Q: What does r2SCAN meta-GGA give for AuPbSb [F-43m]?
A: The compression modulus is 68 GPa.

Q: What does EAM (force field) give for monoclinic NiAgCo3 [#8]?
A: The compression modulus is 145 GPa.

Q: What does SevenNet-0 (machine-learned potential) give for rhombohedral Zn3HgS2Se2 [#160]?
A: The compression modulus is 56 GPa.

Task: estimate the DFT (PBEsol) result for Fr3HCl2 [P-3m1].
Answer: compression modulus 12 GPa